{"formula": "Pmmn Cu3Sn(100) on I41/amd TiO2(101)", "xc": "r2SCAN+rVV10 with HSE06 band edges", "remark": "this method failed a lab check: a barrier's change between two metals on one substrate", "n-type Schottky barrier height [eV]": 0.206, "p-type Schottky barrier height [eV]": 3.39}
{"formula": "NiSi2/Ge(001) interface", "xc": "r2SCAN with HSE06 band edges", "n-type Schottky barrier height [eV]": 0.586, "p-type Schottky barrier height [eV]": 0.0668}